When ordered Ba0.25Sr0.75NiSi in I4mm, No. 107 (pressurized to 1 GPa) is calculated with DFT (r2SCAN), the relative volume change is -3.479 %. When BeCdO2 in I-42d (at 6 GPa) is calculated with DFT (r2SCAN), the relative volume change is -3.910 %. We ran DFT (r2SCAN) on CdK4As2 in R-3m, No. 166 (pressurized to 2 GPa) and found that its relative volume change is -9.471 %. We ran DFT (r2SCAN) on CaCs2H2F2 in I4/mmm, No. 139 (pressurized to 2 GPa) and found that its relative volume change is -6.722 %. We ran DFT (r2SCAN) on NiRu2Mo in P-6m2, No. 187 (pressurized to 1.5 GPa) and found that its relative volume change is -0.533 %. When HfTe2 in P63mc (at 4.5 GPa) is calculated with r²SCAN+D3(BJ), the relative volume change is -11.54 %.